Calculated properties

We ran r2SCAN+U on TiGeVO6 (P42nm) and found that its magnitude of the Ge quadrupole coupling constant is 7.57 MHz, its highest pure quadrupole resonance frequency of germanium is 1.26 MHz, its main component V_zz of the EFG tensor at V is 8.48 ×10²¹ V/m², its quadrupole asymmetry parameter for vanadium is 0.11, its magnitude of the V quadrupole coupling constant is 10.7 MHz and its highest pure quadrupole resonance frequency of vanadium is 2.28 MHz. We ran r2SCAN on CaMg2Cu (Cmcm) and found that its magnitude of the Mg quadrupole coupling constant is 3.97 MHz, its highest pure quadrupole resonance frequency of magnesium is 1.09 MHz, its main component V_zz of the EFG tensor at Cu is 2.40 ×10²¹ V/m², its quadrupole asymmetry parameter for copper is 0.64, its magnitude of the Cu quadrupole coupling constant is 12.8 MHz and its highest pure quadrupole resonance frequency of copper is 6.82 MHz.